## BaGeLa₂S₂ in P3̄m1
HSE06 results
calculated bandgap: 0.00 eV

## AgO₇PbRu₂ in Imma, neutral O vacancy
PBEsol results
vacancy-induced change in total magnetic moment: 0.00 Bohr magnetons

## CaMgS₂ in R3̄m
r2SCAN results
electronic part of the relative permittivity at the r²SCAN level: 4.82

## SrGeO3 in Pm-3m, (211) surface, another cut
r2SCAN results
surface energy σ: 1.75 J/m²

## AlBaNdSe₅Sr in Fmmm
r2SCAN results
heat of formation: -1.97 eV atom⁻¹

## RuSb₂Zr₅ in I4/mcm
r2SCAN results
net magnetization: 0.00 μ_B/atom

## Be₇NbPd in R3̄m
r2SCAN+rVV10 results
remark: the magnetic order is undecided
maximum atomic magnetic moment μ_max: 0.12 Bohr magnetons
net magnetization: 0.03 T
magnitude of the spin polarization at the Fermi level: 7 %
E(lowest non-FM order) − E(FM): 1 meV per magnetic atom

## AlW₃ in P4/nmm, (001) face
r2SCAN results
remark: on (001), O next to Al, H to W
energy of dissociatively adsorbed H₂O with adjacent fragments, using the r²SCAN functional: -1.40 eV